Computed values

Au₃GeLa (space group Cm, monoclinic)
functional: r2SCAN
Im ε_inter at ħω = 0.5 eV: 31
Im ε_inter at ħω = 0.75 eV: 35
Im ε_inter at ħω = 1 eV: 33
Im ε_inter at ħω = 1.25 eV: 37
Im ε_inter at ħω = 1.5 eV: 34
Im ε_inter at ħω = 2 eV: 14

Au₂CuMg₈ (space group Immm, orthorhombic)
functional: r2SCAN
Im ε_inter at ħω = 3 eV: 7.9
Im ε_inter at ħω = 5 eV: 1.8

Al₃GeSr₂ (space group R3̄m, rhombohedral)
functional: r2SCAN
Im ε_inter at ħω = 3 eV: 13
Im ε_inter at ħω = 5 eV: 6.4

CaIn₂Y (space group P4/mmm, tetragonal)
functional: r2SCAN
Im ε_inter at ħω = 3 eV: 8.9
Im ε_inter at ħω = 5 eV: 5.2

AsPSc₂ (space group P6₃/mmc, hexagonal)
functional: r2SCAN
Im ε_inter at ħω = 3 eV: 14
Im ε_inter at ħω = 5 eV: 8.3

Al₄IrPdSc₂ (space group Amm2, orthorhombic)
functional: r2SCAN
Im ε_inter at ħω = 0.5 eV: 51
Im ε_inter at ħω = 0.75 eV: 35
Im ε_inter at ħω = 1 eV: 30
Im ε_inter at ħω = 1.25 eV: 25
Im ε_inter at ħω = 1.5 eV: 26
Im ε_inter at ħω = 2 eV: 17

Ga₂InNi₉ (space group P4/mmm, tetragonal)
functional: r2SCAN
Im ε_inter at ħω = 0.5 eV: 41
Im ε_inter at ħω = 0.75 eV: 67
Im ε_inter at ħω = 1 eV: 65
Im ε_inter at ħω = 1.25 eV: 53
Im ε_inter at ħω = 1.5 eV: 42
Im ε_inter at ħω = 2 eV: 23

SSn₂Te (space group R3̄m, rhombohedral)
functional: r2SCAN+rVV10
Im ε_inter at ħω = 3 eV: 20
Im ε_inter at ħω = 5 eV: 4.3

IrTe₂ (space group C2, monoclinic)
functional: r2SCAN+rVV10
Im ε_inter at ħω = 3 eV: 17
Im ε_inter at ħω = 5 eV: 9.1

GaPd₂Tb (space group Pnma, orthorhombic)
functional: r2SCAN
Im ε_inter at ħω = 0.5 eV: 58
Im ε_inter at ħω = 0.75 eV: 35
Im ε_inter at ħω = 1 eV: 33
Im ε_inter at ħω = 1.25 eV: 26
Im ε_inter at ħω = 1.5 eV: 23
Im ε_inter at ħω = 2 eV: 19

AgAu₆Ga (space group P4/mmm, tetragonal)
functional: r2SCAN
Im ε_inter at ħω = 0.5 eV: 74
Im ε_inter at ħω = 0.75 eV: 38
Im ε_inter at ħω = 1 eV: 20
Im ε_inter at ħω = 1.25 eV: 11
Im ε_inter at ħω = 1.5 eV: 7.3
Im ε_inter at ħω = 2 eV: 4.8

Pt2As (space group C2/m)
functional: r2SCAN
Im ε_inter at ħω = 0.5 eV: 69
Im ε_inter at ħω = 0.75 eV: 60
Im ε_inter at ħω = 1 eV: 43
Im ε_inter at ħω = 1.25 eV: 31
Im ε_inter at ħω = 1.5 eV: 26
Im ε_inter at ħω = 2 eV: 18

PdAsTe4 (space group P2/m)
functional: r2SCAN+rVV10
Im ε_inter at ħω = 3 eV: 20
Im ε_inter at ħω = 5 eV: 3.8

Bi₂CLa₄ (space group I4/mmm, tetragonal)
functional: r2SCAN+rVV10
Im ε_inter at ħω = 0.5 eV: 32
Im ε_inter at ħω = 0.75 eV: 17
Im ε_inter at ħω = 1 eV: 8.9
Im ε_inter at ħω = 1.25 eV: 6.8
Im ε_inter at ħω = 1.5 eV: 6.1
Im ε_inter at ħω = 2 eV: 9.4

CoZn (space group P4/nmm, tetragonal)
functional: r2SCAN
Im ε_inter at ħω = 0.5 eV: 30
Im ε_inter at ħω = 0.75 eV: 30
Im ε_inter at ħω = 1 eV: 30
Im ε_inter at ħω = 1.25 eV: 22
Im ε_inter at ħω = 1.5 eV: 21
Im ε_inter at ħω = 2 eV: 18

Ag₂InZn (space group P4mm, tetragonal)
functional: r2SCAN
Im ε_inter at ħω = 0.5 eV: 47
Im ε_inter at ħω = 0.75 eV: 28
Im ε_inter at ħω = 1 eV: 33
Im ε_inter at ħω = 1.25 eV: 36
Im ε_inter at ħω = 1.5 eV: 22
Im ε_inter at ħω = 2 eV: 17